Calculated properties

1. CaScCu₂Ge₂ in P3̄m1: HSE06 hybrid DFT cell volume per atom 18.5 Å³ per atom
2. Heusler FeCo2Ge in Fm-3m: SevenNet-0 (machine-learned potential) min. optical phonon freq. at Γ (imag. as negative) 71.75 cm-1
3. Ca₃NbO₄ in P2/c: HISS (remark: doubtful: a missing or small moment may come from starting with too little spin, or none) calculated energy band gap 0.00 eV
4. Pd2Sn3 in P-3m1, on the lattice of Pd2Ga3: r2SCAN meta-GGA near-Fermi-level density of states (DOS, window half-width ≈ 0.2 eV) 0.347 states/eV per atom